With DFT-r2SCAN, we obtain for Na2MgSn5 in I-42d a density of 4.56 g/cm³ and a cohesive energy of 2.71 eV/atom.